crystal & case & method & remark & decadic logarithm of the unimolecular rate constant in s⁻¹ for barrier crossing at 100 °C & decadic logarithm of the unimolecular rate constant in s⁻¹ for barrier crossing at 200 °C & decadic logarithm of the unimolecular rate constant in s⁻¹ for barrier crossing at 300 °C & decadic logarithm of the unimolecular rate constant in s⁻¹ for barrier crossing at 400 °C \\
\hline
amorphous SiO2 surface with 4.1 OH groups per square nanometer & reaction O-H* + O-P(NMe2)2* → (O)2P(NMe2)* + HNMe2 (later ligand exchange; following O-H* + P(NMe2)3 → O-P(NMe2)2* + HNMe2; the grafted P is bonded to one O of the surface), lateral cell size 1.45 nm² & transition-state theory on HSE06-D3(BJ)//r2SCAN+rVV10 with a ωB97M-V cluster correction & r2SCAN+rVV10 missed its lab check on barriers; a lower path may exist; one patch of a glass that a learned potential made & -4.1 & -0.3 & 2.2 & 3.9 \\